[MACE-MPA-0 (machine-learned potential)] MgCu4S3Te2 (space group R3m): lowest q = 0 optical phonon frequency ν_opt (minus sign if imaginary) = 20.79 cm⁻¹
[CHGNet 0.3.0 (machine-learned potential)] TaB (space group Cmcm), +1.5% uniaxial strain along [001], other dimensions held: lowest q = 0 optical phonon frequency ν_opt (minus sign if imaginary) = 87.83 cm⁻¹
[LDA] FeGaGe (space group F-43m): lowest q = 0 optical phonon frequency ν_opt (minus sign if imaginary) = 197.3 cm⁻¹
[CHGNet 0.3.0 (machine-learned potential)] VPbO2 (space group R-3m), +1% uniaxial strain along [1-100]: lowest q = 0 optical phonon frequency ν_opt (minus sign if imaginary) = -43.89 cm⁻¹
[r2SCAN] B4P2AsSb (space group P3m1): lowest q = 0 optical phonon frequency ν_opt (minus sign if imaginary) = 95.85 cm⁻¹
[LDA] Au3VSSe3 (space group R3m): lowest q = 0 optical phonon frequency ν_opt (minus sign if imaginary) = 22.18 cm⁻¹
[SevenNet-0 (machine-learned potential)] Ba2CdH6 (space group P-3m1): lowest q = 0 optical phonon frequency ν_opt (minus sign if imaginary) = -204.2 cm⁻¹
[PET-OMAD-S (machine-learned potential)] Y3GaSe2 (space group Immm), biaxial ε_∥ = -1%, (001) plane: lowest q = 0 optical phonon frequency ν_opt (minus sign if imaginary) = 84.49 cm⁻¹
[r2SCAN] NbIr3 (space group Pm-3m), +2% uniaxial strain along [110]: lowest q = 0 optical phonon frequency ν_opt (minus sign if imaginary) = 121.8 cm⁻¹
[PBEsol] Cu2O (space group Pn-3m), biaxial ε_∥ = +3%, (110) plane: lowest q = 0 optical phonon frequency ν_opt (minus sign if imaginary) = 61.30 cm⁻¹
[r2SCAN] Rh5Cd (space group P4/mmm): lowest q = 0 optical phonon frequency ν_opt (minus sign if imaginary) = 81.61 cm⁻¹
[SevenNet-l3i5 (machine-learned potential)] MgLiCuSnS4 (space group I-4), biaxial ε_∥ = +3%, (001) plane: lowest q = 0 optical phonon frequency ν_opt (minus sign if imaginary) = 78.19 cm⁻¹
[PET-OMat-S (machine-learned potential)] Os4Al3Si (space group P4/mmm), lattice parameters set to Fe4Al3Si values: lowest q = 0 optical phonon frequency ν_opt (minus sign if imaginary) = 101.4 cm⁻¹
[MACE-MPA-0 (machine-learned potential)] CdBe3S3Se (space group Pmm2): lowest q = 0 optical phonon frequency ν_opt (minus sign if imaginary) = 68.08 cm⁻¹
[PET-OMat-S (machine-learned potential)] Sr2Mg2PdPtSi4 (space group C222), biaxial ε_∥ = +1.5%, (100) plane: lowest q = 0 optical phonon frequency ν_opt (minus sign if imaginary) = 77.57 cm⁻¹
[MACE-MPA-0 (machine-learned potential)] LiBa2TiO6 (space group Fm-3m): lowest q = 0 optical phonon frequency ν_opt (minus sign if imaginary) = -55.77 cm⁻¹